Simulation summary

## amorphous In-Zn oxide (In:Zn = 1:2), Zn atom (bonded to 4 O and 1 H; to 4 O without the defect; 2.13 Å from the defect) at an O vacancy holding one H (charge +1; as H on metal; the missing O was bonded to 2 In and 2 Zn; nearest metals Zn at 2.0 Å, In at 2.1 Å, Zn at 2.1 Å, In at 2.5 Å and Zn at 2.9 Å)
HSE06 on r²SCAN geometries results
remark: such values missed their lab check; a learned potential made the glass
quadrupole coupling C_Q of ⁶⁷Zn: 31.4 MHz

## amorphous gallium-zinc oxide (1:5 Ga:Zn), Zn atom (bonded to 4 O; 3.60 Å from the defect) at an O vacancy holding one H (charge +1; as H on metal; the missing O was bonded to 1 Ga and 2 Zn; nearest metals Zn at 1.7 Å, Zn at 1.8 Å, Ga at 2.9 Å, Zn at 3.0 Å and Zn at 3.5 Å)
HSE06 on r²SCAN geometries results
remark: such values missed their lab check; a learned potential made the glass
quadrupole coupling C_Q of ⁶⁷Zn: 22.2 MHz